{"formula": "Cd1 O3 Sn1 (11-20) surface", "sg": "R3c, No. 161", "case": "film 8.3 angstroms in thickness", "xc": "r2SCAN", "ionisation energy [eV]": 6.7}
{"formula": "Al1 Ga1 N4 Sc2 (010) surface", "sg": "C2/m, No. 12", "case": "film 7.7 angstroms in thickness", "xc": "PBEsol", "ionisation energy [eV]": 4.0}
{"formula": "RhNbSe2Te2", "sg": "Pm", "case": "sheet, 1 layer", "xc": "r2SCAN+rVV10", "remark": "doubtful", "ionisation energy [eV]": 5.2}
{"formula": "ordered CdSe0.5Te0.5 (100) surface", "sg": "P4/nmm, No. 129", "case": "film 4.2 angstroms in thickness", "xc": "SCAN+rVV10", "ionisation energy [eV]": 4.9}
{"formula": "Ba1 O3 Sr2 (100) surface", "sg": "Immm, No. 71", "case": "film 9.2 angstroms in thickness", "xc": "HSE06", "ionisation energy [eV]": 3.6}
{"formula": "Ir1 P1 Te1 (001) surface", "sg": "P21/c, No. 14", "case": "film 9.1 angstroms in thickness", "xc": "N12-SX", "ionisation energy [eV]": 4.7}
{"formula": "Cu1 K1 Te1 (11-20) surface", "sg": "P63/mmc, No. 194", "case": "film 8.8 angstroms in thickness", "xc": "HSE06", "ionisation energy [eV]": 4.7}
{"formula": "Cs2 I6 Po1 (111) surface", "sg": "Fm-3m, No. 225", "case": "film 13.5 angstroms in thickness", "xc": "BLYP+D3(BJ)", "ionisation energy [eV]": 5.2}
{"formula": "Al3 As4 Ga2 Sb1 (010) surface", "sg": "Imm2, No. 44", "case": "film 8.2 angstroms in thickness", "xc": "r2SCAN-L", "ionisation energy [eV]": 5.0}
{"formula": "Rb2 Te5 (110) surface", "sg": "C2/m, No. 12", "case": "film 13.5 angstroms in thickness", "xc": "PBEsol", "ionisation energy [eV]": 3.7}
{"formula": "β-SrHN (010) surface", "case": "film 3.9 angstroms in thickness", "xc": "TASK", "ionisation energy [eV]": 2.7}
{"formula": "Cd1 Pb2 S3 (100) surface", "sg": "Imm2, No. 44", "case": "film 10.6 angstroms in thickness", "xc": "PBEsol", "ionisation energy [eV]": 4.4}
{"formula": "Hf2 S4 Se2 V1", "sg": "C2/m, No. 12", "case": "sheet, 2 monolayers", "xc": "HSE06+D3(BJ)", "ionisation energy [eV]": 6.2}
{"formula": "O6 Sr2 Ti1 Zr1 (100) surface", "sg": "I4/m, No. 87", "case": "film 8.4 angstroms in thickness", "xc": "HSE06", "ionisation energy [eV]": 7.0}
{"formula": "Ag1 Rb1 S3", "case": "(001) film, ≈10-Å-thick layer with the outermost S substituted by Te, indices in the ordered crystal's lattice basis", "xc": "PBEsol", "ionisation energy [eV]": 4.8}
{"formula": "F1 Se1 Zn1 (100) surface", "sg": "C2, No. 5", "case": "film 10.2 angstroms in thickness", "xc": "PBEsol", "ionisation energy [eV]": 5.8}
{"formula": "O3 Sr1 V1 (010) surface", "sg": "P21/m, No. 11", "case": "film 7.9 angstroms in thickness", "xc": "r2SCAN", "ionisation energy [eV]": 3.4}
{"formula": "Br1 Cs1 F2 Sn1 (010) surface", "sg": "Cm, No. 8", "case": "film 7.1 angstroms in thickness", "xc": "PBEsol", "ionisation energy [eV]": 5.7}
{"formula": "thortveitite-type Sc2Ge2O7", "sg": "C2/m", "case": "(110) surface, 15.4 Å film", "xc": "LDA", "ionisation energy [eV]": 7.6}
{"formula": "I3 K2 Rb1 (100) surface", "sg": "Immm, No. 71", "case": "film 10.0 angstroms in thickness", "xc": "PBEsol+D3(BJ)", "ionisation energy [eV]": 5.3}
{"formula": "Ge2 Sn1 (001) surface", "sg": "I41/amd, No. 141", "case": "H-terminated 13.5 Å slab", "xc": "LDA", "ionisation energy [eV]": 4.3}
{"formula": "In1 Sb1 Te3", "sg": "Pnma, No. 62", "case": "sheet, 4 monolayers", "xc": "r2SCAN+D3(BJ)", "ionisation energy [eV]": 5.1}
{"formula": "Ca2 O4 Si1 (001) surface", "sg": "C2/c, No. 15", "case": "film 5.9 angstroms in thickness", "xc": "MVS", "ionisation energy [eV]": 6.7}
{"formula": "O8 Pb2 Te1 U1 (001) surface", "sg": "P21/c, No. 14", "case": "film 4.0 angstroms in thickness", "xc": "PBEsol", "ionisation energy [eV]": 6.0}
{"formula": "Ag1 Au1 Cs2 Te2 (11-20) surface", "sg": "P-6m2, No. 187", "case": "film 7.1 angstroms in thickness", "xc": "PBEsol", "ionisation energy [eV]": 4.2}
{"formula": "O6 Sn1 Ti2 (11-20) surface", "sg": "P-31m, No. 162", "case": "film 10.0 angstroms in thickness", "xc": "r2SCAN+D3(BJ)-ATM", "ionisation energy [eV]": 7.8}
{"formula": "CdC4N2H4Cl2 (100) surface", "sg": "C2/m, No. 12", "case": "film 11.5 angstroms in thickness", "xc": "HISS", "ionisation energy [eV]": 7.8}
{"formula": "Cd1 Mg1 Se1 Te1 (11-20) surface", "sg": "R3m, No. 160", "case": "film 6.6 angstroms in thickness", "xc": "r2SCAN", "ionisation energy [eV]": 5.8}
{"formula": "Cu1 Ge1 P3 Si1 (010) surface", "sg": "Cm, No. 8", "case": "film 3.7 angstroms in thickness", "xc": "PBEsol", "ionisation energy [eV]": 5.2}
{"formula": "C1 Li1 N1 S1 (010) surface", "sg": "Pnma, No. 62", "case": "film 3.6 angstroms in thickness", "xc": "vdW-DF3-opt2", "ionisation energy [eV]": 6.6}
{"formula": "Li2 O3 Si1 (110) surface", "sg": "Cmc21, No. 36", "case": "film 14.0 angstroms in thickness", "xc": "WC", "ionisation energy [eV]": 5.7}
{"formula": "Cd1 Pb2 Se3 (10-10) surface", "sg": "P-3m1, No. 164", "case": "film 14.6 angstroms in thickness", "xc": "vdW-DF-C09", "ionisation energy [eV]": 4.8}